Computed values

At the SevenNet-l3i5 (machine-learned potential) level, a neutral O vacancy in wurtzite MgO [P63mc] (48-atom cell, O-rich) shows a formation energy of 6.23 eV.